Computed values

formula  space group  system  method  n-type PF_max (averaged over directions, model fitted to full electron-phonon matrix elements) [μW/(cm K²)]
Be3N2  P63/mmc  carriers: electrons  a model fitted to full electron-phonon transport (PBEsol, on bands fitted to HSE06's)  25